We ran r2SCAN+rVV10 on the reaction Al(CH3)2* → AlCH3* + CH3(g) (desorption of a radical) at a surface As atom on otherwise clean AlAs(110) surface (1.36 nm² supercell) and found that its Al–C bond length in the reactant state, before scission is 1.95 Å.